According to optB88-vdW//rev-vdW-DF2, the reaction NH* → H* + N* on Ru(0001) precovered with 5.9 NH per nm² (1.02 nm² cell) (remark: not checked against measurements) has a reaction energy with each species adsorbed separately of -0.06 eV.
At the r²SCAN level, Cl_i defect in amorphous In-Ga-Zn oxide, cation ratio In:Ga:Zn = 2:3:1 (relative to ½Cl₂ with EF at the conduction band minimum, for a site whose q = -1 configuration is chloride, Cl bridging two In atoms at 2.56 and 2.74 Å) (remark: a learned potential made the glass; not checked against measurements; one site in one model; includes a lasting rearrangement of the glass) shows a formation energy at charge -1 of -0.72 eV.
According to scalar-relativistic PBE0, a free pair of neutral magnesium and mercury atoms (lowest electronic state found, relative to the separated-atom limit) (remark: not checked against measurements) has a V(r = 1.2 Å) of 53.98 eV, a V(r = 1.3 Å) of 36.27 eV, a V(r = 1.4 Å) of 24.85 eV, a V(r = 1.5 Å) of 17.22 eV, a V(r = 1.6 Å) of 12.05 eV and a V(r = 1.8 Å) of 6.006 eV.
At the r2SCAN+rVV10//rev-vdW-DF2 level, the conversion of surface-bound Al(CH₃)₂ and RhCl(CO)₂ into surface-bound Al(CH₃)₂Cl and Rh(CO)₂ on Rh(211) (remark: the same calculation in rev-vdW-DF2 missed its lab check; the barrier may be far too high, as the path may not begin at the reactant's lowest pose; only an estimate, as no saddle converged; the slab's lower magnetic state isn't used; further bonds break past the saddle) shows an activation energy relative to the separately adsorbed reactants of 1.58 eV.